Simulation summary

- Mg3Pt2Al in Fd-3m, Fe substituting for Pt, 1 in 8: PBE density of states within about 0.4 eV of the Fermi level 0.395 states/eV per atom, spin polarisation near the Fermi level -5.87 %, net spin moment of the cell 1.735 μB, largest spin moment on one atom 2.071 μB
- ordered Hf0.5Ti0.5Te2, neutral Te vacancy defect (next to 2 Hf and 1 Ti) in a sheet, 36 atoms per supercell: PBEsol height between the outermost atoms 3.759 Å, mean outward shift of the defect site's first shell of neighbours 0.377 Å, largest shift of a host atom 0.408 Å
- MoSi6W2 (001) in #21, 13.2 Å thin film: PBEsol mean distance to the nearest neighbour 2.501 Å, distance between the film's outermost nuclei 11.09 Å, shortest distance between two atoms 2.431 Å
- Ba2LaO6Ta in #148, Sn substitutional on Ta, 1 of 4 replaced: PBEsol net spin moment of the cell 1 μB, largest spin moment on one atom 0.100 μB
- NiPtRu2 (110) in #47, 8.7 Å thin film: PBEsol work function 5.4 eV
- Mn3Sn in #194: RPBE (remark: doubtful) density of states within about 0.2 eV of the Fermi level 0.814 states/eV per atom, spin polarisation near the Fermi level 1.78 %
- Ge2N2O in Cmc21: PBE+D3(BJ) (remark: doubtful: it includes the strain energy of another functional's geometry) formation energy -0.5 eV per atom
- In2SbScSe3Te3 in #44: PBE calculated band gap 0.0 eV